First-principles data

## La8Fe4Ti4SiAs3N12 [Pm]
r²SCAN results
D_calc: 6.32 g/cm^3
atomization energy per atom: 5.81 eV/atom
Fermi-level density of states: 0.054 per eV per atom

## LaMoN3 [R3c]
r²SCAN results
ΔEf: -1.10 eV/atom

## La2AcMnPO3Te [P4/nmm]
HSE06 results
calculated bandgap energy: 1.81 eV

## Li8O(SO4)3 [Fm-3c]
HSE06 results
calculated minimum direct band gap: 6.22 eV